Relaxed structures from a DFT study of interstitial Cu at the Te core of the Frank partial of interstitial type in CdTe (F-43m)

They can include metastable forms and reference structures, such as a clean host or a free molecule. Learned potentials proposed many of the starting structures, and made any amorphous part.

The defect in the dipole's cell (Cd312CuTe312, charge -1), relaxed in r2SCAN:
625
Lattice="24.1519 -24.6526 0.0031 23.9229 24.6526 -0.1369 0 0 18.5481" pbc="T T T"
Te 22.609 -0.458 -0.059
Cd 41.652 2.268 -0.075
Te 33.538 3.311 -0.07
Cd 28.022 4.222 -0.053
Cd 35.851 5.041 -0.067
Te 19.858 7.14 -0.055
Te 28.036 7.08 -0.087
Cd 22.579 8.005 -0.073
Te 22.665 10.859 -0.094
Cd 17.41 12.196 -0.07
Cd 25.468 -22.232 0.019
Te 25.3 -19.408 -0.017
Cd 27.945 -18.444 0.006
Te 27.931 -15.623 -0.015
Cd 30.632 -14.792 0.009
Cd 22.634 -14.665 -0.019
Te 30.624 -11.967 -0.023
Te 22.626 -11.83 -0.027
Cd 33.39 -11.353 -0.039
Cd 25.297 -10.858 -0.025
Te 33.345 -8.496 -0.036
Cd 12.04 -8.166 -0.002
Te 25.326 -8.017 -0.032
Cd 36.123 -7.95 -0.02
Cd 19.918 -7.161 -0.036
Cd 28.031 -7.121 -0.03
Te 12.206 -5.343 0.006
Cd 6.746 -5.123 -0.002
Te 36.072 -5.07 0.022
Te 19.935 -4.303 -0.044
Te 28.087 -4.269 -0.031
Cd 14.547 -3.564 0.047
Cd 30.827 -3.434 -0.026
Cd 22.609 -3.316 -0.041
Te 6.692 -2.31 -0.009
Cd 4.05 -1.383 -0.009
Te 14.305 -0.755 -0.036
Te 30.846 -0.547 0.003
Cd 33.573 0.347 -0.017
Cd 25.325 0.451 -0.037
Te 3.948 1.432 0.042
Te 17.004 3.347 0.022
Te 25.301 3.305 -0.048
Cd 19.726 4.253 -0.026
Te 11.841 8.653 -0.024
Cd 14.685 8.783 -0.005
Te 14.633 11.663 -0.039
Cd 16.892 0.333 0.058
Cd 11.789 5.915 0.31
Cd 37.723 1.978 1.069
Cd 40.483 -1.38 2.021
Te 43.103 -2.346 2.124
Te 8.161 1.557 2.105
Cd 15.954 -7.614 2.234
Te 40.225 -5.806 2.184
Cd 42.977 -5.152 2.173
Te 16.043 -4.771 2.169
Cd 8.061 -1.24 2.192
Te 40.322 1.403 2.221
Cd 5.467 2.385 2.24
Cd 45.542 2.39 2.166
Te 12.856 4.257 2.209
Cd 32.129 4.268 2.245
Te 37.389 4.507 2.235
Cd 39.951 5.755 2.154
Te 23.957 7.073 2.245
Te 32.094 7.169 2.207
Cd 26.659 8.004 2.233
Cd 34.554 8.659 2.154
Te 26.713 10.853 2.211
Te 18.645 11.094 2.248
Te 34.679 11.501 2.173
Cd 21.373 11.869 2.23
Cd 29.38 11.865 2.196
Te 21.406 14.706 2.203
Te 29.421 14.713 2.185
Cd 24.097 15.6 2.193
Cd 32.007 15.905 2.181
Cd 16.072 16.03 2.218
Te 24.099 18.431 2.173
Cd 26.752 19.418 2.181
Cd 24.116 23.235 2.156
Te 24.256 -23.247 2.341
Te 21.401 -19.448 2.304
Cd 24.029 -18.433 2.308
Te 16.002 -16.081 2.303
Te 31.933 -15.799 2.305
Te 23.965 -15.604 2.3
Cd 18.595 -14.903 2.293
Cd 26.63 -14.652 2.305
Te 34.673 -12.346 2.306
Te 18.634 -12.068 2.284
Cd 13.288 -11.803 2.304
Te 26.626 -11.818 2.294
Cd 29.332 -10.954 2.295
Cd 21.249 -10.93 2.287
Te 13.431 -8.973 2.312
Te 37.413 -9.04 2.295
Te 21.29 -8.082 2.283
Te 29.352 -8.113 2.289
Cd 32.1 -7.364 2.277
Cd 23.96 -7.085 2.285
Te 8.139 -5.932 2.312
Cd 10.72 -4.736 2.299
Te 32.128 -4.495 2.293
Te 24.004 -4.235 2.277
Cd 18.544 -3.384 2.29
Cd 26.713 -3.325 2.287
Te 2.824 -2.401 2.319
Te 34.886 -0.883 2.347
Te 18.545 -0.505 2.26
Te 26.738 -0.47 2.283
Cd 29.462 0.425 2.319
Cd 21.223 0.475 2.259
Te 21.159 3.337 2.286
Te 29.431 3.291 2.266
Cd 23.89 4.221 2.273
Cd 15.631 4.6 2.272
Te 5.099 5.199 2.285
Cd 7.785 6.024 2.346
Te 15.845 7.54 2.288
Cd 18.587 8.234 2.266
Cd 13.327 12.744 2.28
Cd 34.911 -3.824 2.357
Cd 10.537 9.473 2.373
Cd 13.159 -0.358 2.509
Te 10.721 -1.974 2.667
Cd 37.058 0.018 4.012
Te 39.037 -2.053 4.349
Cd 38.899 -4.839 4.504
Te 14.949 -1.353 4.546
Cd 44.379 -1.421 4.451
Te 44.279 1.387 4.466
Te 12.259 1.502 4.482
Cd 9.565 2.179 4.508
Te 41.384 5.07 4.481
Te 35.954 7.895 4.476
Cd 30.714 8.09 4.529
Cd 38.486 9.249 4.491
Te 22.679 10.863 4.546
Te 30.749 10.96 4.517
Cd 25.37 11.795 4.531
Cd 33.288 12.282 4.5
Te 25.419 14.639 4.511
Te 17.362 15.003 4.537
Cd 28.08 15.642 4.504
Cd 20.107 15.702 4.52
Te 20.116 18.521 4.49
Te 28.096 18.48 4.49
Cd 22.799 19.41 4.49
Te 22.851 22.237 4.468
Cd 25.632 -22.243 4.601
Te 25.335 -19.421 4.611
Cd 20.074 -18.526 4.619
Cd 27.989 -18.477 4.611
Te 19.995 -15.712 4.614
Te 27.938 -15.647 4.61
Cd 30.636 -14.806 4.61
Cd 22.627 -14.659 4.612
Te 14.688 -12.564 4.625
Te 30.622 -11.977 4.609
Te 22.617 -11.825 4.61
Cd 17.239 -11.257 4.607
Cd 33.373 -11.303 4.613
Cd 25.29 -10.855 4.607
Te 9.491 -9.538 4.634
Te 33.339 -8.461 4.607
Te 17.327 -8.411 4.589
Te 25.323 -8.013 4.605
Cd 36.124 -7.946 4.62
Cd 19.909 -7.181 4.603
Cd 28.03 -7.117 4.606
Cd 6.78 -5.041 4.615
Te 19.956 -4.32 4.591
Te 28.085 -4.266 4.609
Cd 14.735 -4.177 4.583
Cd 30.827 -3.438 4.613
Cd 22.626 -3.309 4.597
Te 6.774 -2.217 4.553
Cd 4.098 -1.37 4.622
Te 22.634 -0.454 4.583
Te 30.846 -0.55 4.645
Cd 33.572 0.346 4.627
Cd 17.183 0.438 4.604
Cd 25.346 0.452 4.604
Te 4.138 1.452 4.579
Cd 41.627 2.271 4.564
Te 25.314 3.306 4.587
Te 33.535 3.309 4.571
Te 16.956 3.374 4.59
Cd 28.032 4.224 4.585
Cd 19.687 4.254 4.589
Te 9.106 5.014 4.59
Cd 35.847 5.041 4.576
Cd 11.95 5.431 4.617
Te 19.87 7.141 4.577
Te 28.038 7.08 4.553
Cd 22.588 8.008 4.565
Te 11.832 8.31 4.608
Cd 14.624 8.749 4.595
Te 14.59 11.625 4.597
Cd 17.368 12.168 4.562
Cd 12.047 -8.248 4.658
Te 12.162 -5.434 4.657
Te 36.072 -5.065 4.662
Cu 10.641 -1.85 5.128
Cd 37.713 1.977 5.693
Cd 12.911 -0.484 6.333
Cd 40.478 -1.381 6.666
Te 40.221 -5.812 6.822
Cd 42.973 -5.155 6.812
Te 43.097 -2.349 6.768
Cd 8.072 -1.266 6.846
Cd 45.56 2.389 6.755
Cd 39.946 5.757 6.795
Cd 34.555 8.654 6.803
Te 34.678 11.496 6.823
Cd 29.386 11.88 6.835
Te 21.405 14.703 6.838
Te 29.437 14.732 6.823
Cd 24.096 15.6 6.828
Cd 32.02 15.944 6.803
Te 24.105 18.432 6.806
Cd 26.759 19.418 6.799
Cd 24.129 23.235 6.775
Te 24.276 -23.247 6.873
Te 21.401 -19.449 6.93
Cd 24.029 -18.434 6.913
Te 31.938 -15.816 6.908
Te 23.963 -15.605 6.924
Cd 18.592 -14.904 6.933
Cd 26.627 -14.651 6.912
Te 34.673 -12.373 6.911
Te 18.631 -12.069 6.934
Te 26.623 -11.817 6.922
Cd 29.328 -10.952 6.918
Cd 21.246 -10.929 6.931
Te 37.409 -9.05 6.933
Te 21.287 -8.081 6.927
Te 29.35 -8.111 6.924
Cd 32.098 -7.359 6.933
Cd 23.958 -7.083 6.923
Te 8.166 -5.884 6.926
Te 32.129 -4.49 6.937
Te 24.003 -4.232 6.923
Cd 18.587 -3.389 6.911
Cd 26.712 -3.323 6.928
Te 2.841 -2.399 6.927
Te 18.609 -0.507 6.913
Te 26.736 -0.467 6.935
Cd 21.279 0.483 6.92
Te 40.308 1.401 6.864
Te 8.153 1.537 6.94
Cd 5.452 2.383 6.912
Te 21.173 3.342 6.891
Te 29.431 3.291 6.908
Cd 23.902 4.229 6.9
Cd 32.13 4.267 6.888
Te 37.386 4.502 6.874
Cd 15.62 4.58 6.889
Te 5.112 5.197 6.926
Cd 7.805 6.005 6.855
Te 23.961 7.081 6.888
Te 32.094 7.168 6.851
Te 15.841 7.519 6.897
Cd 26.664 8.012 6.872
Cd 18.581 8.225 6.885
Cd 10.548 9.442 6.862
Te 26.72 10.862 6.853
Te 18.64 11.086 6.876
Cd 21.368 11.866 6.859
Cd 13.324 12.734 6.919
Cd 16.067 16.024 6.854
Te 15.998 -16.079 6.953
Cd 13.295 -11.828 6.957
Te 13.447 -8.998 6.979
Cd 15.98 -7.662 6.963
Te 16.1 -4.818 6.96
Cd 10.747 -4.66 6.96
Cd 34.913 -3.817 6.997
Te 34.897 -0.875 6.989
Cd 29.461 0.426 6.961
Te 12.86 4.167 6.98
Te 10.733 -1.9 7.58
Cd 37.056 0.022 8.68
Te 14.611 -0.922 8.779
Te 39.031 -2.06 8.99
Cd 11.86 5.786 8.951
Cd 38.896 -4.847 9.143
Cd 14.628 -3.794 9.145
Cd 44.396 -1.422 9.083
Te 3.984 1.428 9.149
Te 44.312 1.387 9.072
Te 41.393 5.067 9.112
Te 35.958 7.892 9.121
Cd 38.486 9.254 9.144
Cd 33.288 12.317 9.138
Te 25.412 14.635 9.15
Cd 28.074 15.632 9.142
Te 20.127 18.526 9.125
Te 28.079 18.469 9.121
Cd 22.811 19.417 9.122
Te 22.875 22.245 9.098
Cd 25.497 -22.239 9.196
Te 25.303 -19.415 9.235
Cd 20.079 -18.521 9.249
Cd 27.945 -18.448 9.208
Te 27.93 -15.627 9.229
Cd 30.632 -14.801 9.197
Cd 22.63 -14.663 9.241
Te 30.622 -11.975 9.231
Te 22.62 -11.828 9.247
Cd 33.387 -11.357 9.242
Cd 25.291 -10.855 9.238
Te 33.341 -8.501 9.242
Te 25.32 -8.013 9.243
Cd 28.026 -7.117 9.241
Cd 6.768 -5.09 9.245
Te 28.083 -4.265 9.249
Cd 22.627 -3.312 9.249
Te 6.754 -2.271 9.173
Cd 17.131 0.418 9.178
Cd 41.658 2.27 9.181
Te 25.305 3.309 9.227
Te 33.537 3.31 9.213
Te 17.029 3.364 9.173
Cd 28.026 4.226 9.224
Cd 19.763 4.263 9.211
Cd 35.853 5.035 9.22
Te 19.86 7.145 9.212
Te 28.039 7.084 9.192
Cd 22.582 8.012 9.205
Cd 30.714 8.1 9.169
Te 11.842 8.546 9.24
Cd 14.676 8.755 9.194
Te 22.668 10.864 9.184
Te 30.756 10.973 9.154
Te 14.62 11.634 9.233
Cd 25.361 11.792 9.171
Cd 17.396 12.18 9.193
Te 17.372 15.012 9.174
Cd 20.117 15.708 9.156
Te 19.995 -15.708 9.254
Te 14.684 -12.559 9.292
Cd 17.248 -11.287 9.275
Te 9.491 -9.497 9.265
Te 17.362 -8.442 9.291
Cd 12.053 -8.207 9.292
Cd 36.119 -7.955 9.256
Cd 19.926 -7.169 9.254
Te 12.203 -5.376 9.287
Te 36.068 -5.075 9.298
Te 19.953 -4.308 9.252
Cd 30.824 -3.431 9.253
Cd 4.088 -1.391 9.253
Te 22.627 -0.454 9.26
Te 30.844 -0.545 9.287
Cd 33.571 0.347 9.266
Cd 25.342 0.455 9.259
Te 9.08 5.223 9.257
Cd 9.212 2.453 9.41
Cd 37.738 1.97 10.364
Te 11.817 2.025 10.982
Cd 13.442 -0.478 11.225
Cd 40.487 -1.382 11.294
Cd 42.976 -5.156 11.446
Te 43.108 -2.349 11.398
Cd 45.536 2.381 11.395
Te 12.972 4.529 11.402
Cd 39.963 5.751 11.432
Cd 34.556 8.677 11.437
Cd 32.03 15.973 11.447
Te 24.102 18.428 11.443
Cd 26.758 19.412 11.441
Cd 24.138 23.234 11.418
Te 24.254 -23.248 11.524
Cd 26.623 -14.647 11.543
Cd 29.329 -10.953 11.546
Te 40.224 -5.818 11.459
Te 15.981 -4.659 11.502
Cd 7.994 -1.337 11.505
Te 7.701 1.45 11.538
Te 40.349 1.402 11.49
Cd 5.067 2.43 11.531
Te 21.15 3.331 11.55
Te 29.429 3.294 11.545
Cd 23.888 4.217 11.545
Cd 32.128 4.275 11.525
Cd 15.91 4.529 11.515
Te 37.399 4.505 11.515
Cd 7.691 6.119 11.529
Te 23.953 7.072 11.523
Te 32.098 7.177 11.487
Te 15.786 7.465 11.543
Cd 26.657 8.01 11.509
Cd 18.556 8.194 11.528
Te 26.721 10.861 11.488
Te 18.614 11.055 11.518
Te 34.682 11.523 11.456
Cd 21.346 11.848 11.502
Cd 29.387 11.889 11.472
Cd 13.321 12.723 11.549
Te 21.394 14.688 11.477
Te 29.448 14.743 11.458
Cd 24.085 15.594 11.467
Cd 16.065 16.018 11.491
Te 21.394 -19.456 11.563
Te 29.177 -19.411 11.554
Cd 24.017 -18.432 11.552
Te 16.014 -16.085 11.592
Te 31.896 -15.735 11.555
Te 23.962 -15.605 11.558
Cd 18.604 -14.902 11.585
Te 34.673 -12.396 11.571
Te 18.643 -12.067 11.602
Cd 13.286 -11.761 11.606
Te 26.625 -11.815 11.554
Cd 21.257 -10.927 11.571
Te 37.407 -9.062 11.568
Te 13.425 -8.923 11.635
Te 21.294 -8.079 11.578
Te 29.352 -8.112 11.554
Cd 15.932 -7.519 11.55
Cd 32.1 -7.363 11.552
Cd 23.965 -7.086 11.569
Te 8.19 -5.848 11.565
Cd 10.771 -4.592 11.58
Te 32.129 -4.495 11.568
Te 24.002 -4.235 11.573
Cd 34.912 -3.825 11.633
Cd 18.541 -3.385 11.559
Cd 26.711 -3.326 11.57
Te 2.853 -2.403 11.574
Te 34.891 -0.884 11.626
Te 18.468 -0.497 11.55
Te 26.731 -0.47 11.583
Cd 29.457 0.428 11.603
Cd 21.177 0.465 11.555
Cd 10.525 9.413 11.609
Te 10.805 -1.739 11.67
Cd 37.058 0.017 13.298
Te 39.042 -2.054 13.622
Cd 44.393 -1.419 13.718
Te 44.318 1.39 13.731
Te 22.869 22.241 13.732
Cd 38.903 -4.84 13.776
Cd 14.632 -3.824 13.848
Te 14.506 -0.975 13.765
Cd 41.662 2.263 13.83
Te 33.541 3.315 13.845
Te 41.398 5.061 13.755
Te 28.036 7.081 13.827
Te 35.962 7.905 13.751
Cd 22.573 8.003 13.839
Cd 30.711 8.104 13.803
Cd 38.492 9.268 13.769
Te 22.665 10.856 13.818
Te 30.757 10.978 13.789
Cd 25.359 11.788 13.804
Cd 17.35 12.142 13.835
Cd 33.287 12.331 13.771
Te 25.412 14.631 13.784
Te 17.351 14.979 13.81
Cd 28.075 15.628 13.777
Cd 20.095 15.692 13.792
Te 20.117 18.514 13.761
Te 28.082 18.466 13.761
Cd 22.801 19.41 13.759
Cd 25.421 -22.242 13.879
Te 25.277 -19.414 13.882
Cd 20.087 -18.537 13.892
Cd 27.913 -18.433 13.879
Te 20.015 -15.725 13.891
Te 27.902 -15.613 13.877
Cd 30.59 -14.764 13.867
Cd 22.645 -14.664 13.885
Te 14.699 -12.542 13.908
Te 30.617 -11.944 13.873
Te 22.634 -11.831 13.885
Cd 33.381 -11.315 13.87
Cd 17.23 -11.188 13.898
Cd 25.304 -10.862 13.881
Te 9.495 -9.479 13.906
Te 33.344 -8.471 13.874
Te 17.295 -8.335 13.901
Cd 12.014 -8.09 13.937
Te 25.335 -8.02 13.881
Cd 36.127 -7.95 13.892
Cd 19.9 -7.161 13.887
Cd 28.039 -7.124 13.88
Cd 6.777 -5.105 13.897
Te 36.076 -5.07 13.934
Te 19.916 -4.298 13.888
Te 28.091 -4.271 13.885
Cd 30.83 -3.437 13.888
Cd 22.597 -3.311 13.882
Te 6.79 -2.283 13.874
Cd 4.118 -1.398 13.895
Te 22.57 -0.453 13.886
Te 30.849 -0.549 13.921
Cd 17.058 0.381 13.9
Cd 25.298 0.447 13.889
Cd 33.573 0.351 13.899
Te 3.899 1.419 13.876
Cd 8.825 2.314 13.929
Te 25.298 3.302 13.865
Te 16.982 3.353 13.899
Cd 28.02 4.222 13.86
Cd 19.739 4.252 13.876
Cd 35.856 5.048 13.852
Te 8.884 5.133 13.871
Cd 11.676 5.368 13.885
Te 19.844 7.134 13.853
Te 11.805 8.253 13.874
Cd 14.604 8.708 13.87
Te 14.571 11.578 13.869
Te 12.109 -5.252 13.969
Te 11.617 1.882 14.093
Cd 11.521 -0.979 14.281
Cd 37.741 1.977 14.968
Cd 40.488 -1.381 15.934
Te 43.109 -2.346 16.035
Cd 24.131 23.234 16.049
Te 40.226 -5.812 16.093
Cd 42.978 -5.153 16.083
Te 40.338 1.402 16.132
Cd 45.532 2.381 16.066
Te 37.398 4.501 16.145
Cd 39.96 5.753 16.067
Te 32.098 7.176 16.118
Cd 26.654 8.006 16.143
Cd 34.555 8.678 16.067
Cd 10.519 9.431 16.13
Te 26.717 10.856 16.122
Te 34.684 11.524 16.083
Cd 21.355 11.855 16.135
Cd 29.383 11.882 16.108
Te 21.396 14.694 16.109
Te 29.44 14.735 16.097
Cd 24.087 15.596 16.099
Cd 16.069 16.023 16.126
Cd 32.024 15.959 16.094
Te 24.098 18.429 16.078
Cd 26.755 19.41 16.079
Te 24.247 -23.247 16.23
Te 21.394 -19.456 16.216
Te 29.179 -19.397 16.205
Cd 24.016 -18.43 16.212
Te 16.012 -16.083 16.218
Te 31.891 -15.711 16.19
Te 23.966 -15.604 16.21
Cd 18.604 -14.904 16.198
Cd 26.628 -14.647 16.216
Te 34.675 -12.378 16.173
Te 18.647 -12.069 16.187
Cd 13.287 -11.756 16.211
Te 26.629 -11.815 16.205
Cd 29.334 -10.954 16.206
Cd 21.259 -10.927 16.202
Te 37.411 -9.055 16.203
Te 13.436 -8.918 16.221
Te 21.294 -8.08 16.194
Te 29.356 -8.113 16.202
Cd 15.914 -7.444 16.226
Cd 32.104 -7.363 16.2
Cd 23.965 -7.088 16.194
Te 8.173 -5.866 16.227
Te 32.132 -4.494 16.207
Te 24.001 -4.238 16.191
Cd 18.505 -3.374 16.202
Cd 26.71 -3.328 16.199
Te 2.842 -2.406 16.202
Cd 8.058 -1.404 16.235
Te 26.729 -0.472 16.197
Cd 29.454 0.427 16.229
Cd 21.133 0.456 16.202
Cd 5.06 2.446 16.224
Te 21.144 3.325 16.196
Te 29.428 3.292 16.179
Cd 23.881 4.212 16.182
Cd 32.127 4.274 16.157
Cd 7.692 6.146 16.205
Te 23.949 7.067 16.156
Te 15.805 7.507 16.198
Cd 18.574 8.212 16.18
Te 18.623 11.071 16.154
Cd 13.325 12.73 16.196
Te 15.923 -4.588 16.253
Cd 10.693 -4.486 16.321
Cd 34.915 -3.82 16.268
Te 34.896 -0.879 16.256
Te 18.423 -0.492 16.251
Te 7.655 1.403 16.255
Cd 15.863 4.567 16.273
Te 12.943 4.694 16.425
Te 10.758 -1.711 16.797
Te 12.016 2.125 16.983
Cd 37.058 0.021 17.938
Cd 9.35 2.502 18.198
Te 39.037 -2.055 18.258
Cd 38.9 -4.843 18.413
Cd 44.396 -1.421 18.358
Te 44.307 1.388 18.392
Te 41.394 5.066 18.393
Te 35.958 7.897 18.38
Cd 30.712 8.096 18.436
Cd 38.485 9.261 18.395
Te 30.755 10.968 18.424
Cd 25.358 11.784 18.439
Cd 33.289 12.312 18.404
Te 25.402 14.626 18.419
Te 17.379 15.026 18.447
Cd 28.064 15.619 18.412
Cd 20.125 15.716 18.43
Te 20.129 18.533 18.399
Te 28.053 18.453 18.405
Cd 22.814 19.42 18.399
Te 22.874 22.248 18.374
Cd 20.081 -18.525 18.535
Te 20 -15.712 18.524
Te 14.683 -12.551 18.524
Cd 17.241 -11.264 18.502
Te 9.496 -9.505 18.543
Te 17.348 -8.419 18.469
Te 9.049 5.262 18.49
